[r2SCAN on r2SCAN+rVV10 geometries] clean monoclinic HfO2(-111) surface, surface Hf atom (bonded to 6 O, and to C of the adsorbate; 1.1 Å below the adsorbate-free surface's top heavy atom) beside intact adsorbed CO, 0.76 nm⁻² coverage: ground-state Bader charge of Hf = 2.63 e, Bader charge of Hf with the core hole (hole charge included) = 2.76 e